- orthorhombic gadolinium nickelate, face: (1 0 1): r2SCAN, with faces that a learned potential relaxed and DFT didn't energy of formation of a 5 nm nanocrystal based on surface slabs optimised with an ML potential instead of DFT -2.316 eV per atom